Computed values

| Formula | Symmetry | Method | Result | measured |
|---|---|---|---|---|
| double perovskite Ba2ScNbO6 | Fm-3m | DFT (PBEsol) | VRH shear modulus G 98.61 GPa; Hill-averaged Young's modulus 245.6 GPa; isotropic Poisson ratio (VRH) 0.245; longitudinal sound velocity v<sub>l</sub> (polycrystalline) 6.892 km s⁻¹; transverse wave speed c<sub>T</sub> in a polycrystalline solid 4.005 km s⁻¹ | - |
| TiSiO<sub>4</sub> | Pmc2<sub>1</sub> | DFT (PBE) | VRH shear modulus G 24.73 GPa; Hill-averaged Young's modulus 58.06 GPa; isotropic Poisson ratio (VRH) 0.174; longitudinal sound velocity v<sub>l</sub> (polycrystalline) 5.564 km s⁻¹; transverse wave speed c<sub>T</sub> in a polycrystalline solid 3.496 km s⁻¹; Debye temperature Θ<sub>D</sub> from the average sound velocity 428.4 K | - |
| GaSc<sub>3</sub>N<sub>4</sub> | P-43m | SevenNet-l3i5 (machine-learned potential) | VRH shear modulus G 48.18 GPa; Hill-averaged Young's modulus 130.4 GPa; elastic stiffness coefficient c<sub>11</sub> 188.2 GPa; elastic stiffness coefficient c<sub>12</sub> 128.6 GPa; elastic stiffness coefficient c<sub>44</sub> 66.46 GPa; isotropic Poisson ratio (VRH) 0.354 | - |
| rock salt ZnO | - | vdW-DF-cx | VRH shear modulus G 66.32 GPa; Hill-averaged Young's modulus 177.5 GPa; elastic stiffness coefficient c<sub>11</sub> 247.1 GPa; elastic stiffness coefficient c<sub>12</sub> 150.8 GPa; elastic stiffness coefficient c<sub>44</sub> 82.21 GPa | ZnO (P63mc): shear modulus = 45.5 GPa (298 K, isotropic average from single-crystal elastic constants), Young's modulus = 125 GPa (ceramic, approximate, extrapolated to zero porosity, ultrasonic velocity) |